r2SCAN+rVV10 gives the (001) surface of Cu2AuAsTe4 (space group I-42m) a γ_surf of 0.44 J m-2.
r2SCAN+rVV10 gives the (112) surface of CaAl4 (space group I4/mmm) a γ_surf of 0.86 J m-2.
r2SCAN gives the (010) surface plane of Sr2P2Se6 (space group P21/c, No. 14) a γ_surf of 0.34 J m-2.
r2SCAN+rVV10 predicts that the (100) surface plane of HgTeSe2 (space group C2/m, No. 12) has a γ_surf of 0.27 J m-2.
r2SCAN predicts that the (21-30) surface plane of W6Mo (space group R-3, No. 148) has a γ_surf of 3.63 J m-2.
r2SCAN gives the (102) surface of YRuIn5 (space group P4/mmm) a γ_surf of 1.02 J m-2.
r2SCAN gives the (11-1) surface plane of Sc4CN (space group P2/m, No. 10) a γ_surf of 1.27 J m-2.
r2SCAN predicts that the (011) surface plane of Hf3SnN (space group Cmcm, No. 63) has a γ_surf of 1.78 J m-2.
r2SCAN predicts that the (10-14) surface plane of LiMgF3 (space group R3c, No. 161) has a γ_surf of 0.92 J m-2.
r2SCAN predicts that the (110) surface of Fe2TiGa (space group Fm-3m) has a γ_surf of 1.79 J m-2.
r2SCAN predicts that the (013) surface plane of Ta4BeB3 (space group Pmm2, No. 25) has a γ_surf of 3.73 J m-2.
r2SCAN gives the (010) surface plane of Co13Ni2 (space group P-1, No. 2) a γ_surf of 2.63 J m-2.
r2SCAN+rVV10 gives the (110) surface plane of ZrPt (space group Cmcm, No. 63) a γ_surf of 2.22 J m-2.
r2SCAN predicts that the (321) surface of Co (space group Im-3m) has a γ_surf of 2.72 J m-2. In the lab, Co (Fm-3m) shows a mean surface energy of 2.282 J/m² (high temperature, near melting point).
r2SCAN predicts that the (011) surface of Li2ZnGeO4 (space group Pc) (remark: may be polar) has a γ_surf of 0.97 J m-2.
r2SCAN+rVV10 gives the (10-11) surface plane of Sc2BiSe (space group P-6m2, No. 187) a γ_surf of 1.03 J m-2.
r2SCAN+rVV10 predicts that the (110) surface plane of LiCd2GaTe4 (space group I-4, No. 82) has a γ_surf of 0.61 J m-2.
r2SCAN gives the (100) surface of Ga2GeO5 (space group Cmcm) a γ_surf of 1.02 J m-2.
r2SCAN gives the (010) surface plane of Lu3Ir3Ga8 (space group Immm, No. 71) a γ_surf of 1.43 J m-2.
r2SCAN gives the (211) surface of Ti3PdO (space group I4/mcm) a γ_surf of 1.97 J m-2.
r2SCAN predicts that the (100) surface of Ca3Ag3Ga8 (space group Immm) has a γ_surf of 1.01 J m-2.
r2SCAN gives the (110) surface plane of CuIn3Se5 (space group P1, No. 1) a γ_surf of 0.44 J m-2.
r2SCAN+rVV10 predicts that the (011) surface plane of Y2TeSe2 (space group Immm, No. 71) has a γ_surf of 0.47 J m-2.
r2SCAN+U predicts that the (112) surface plane of BaMn2V2O8 (space group I41/acd, No. 142) has a γ_surf of 0.75 J m-2.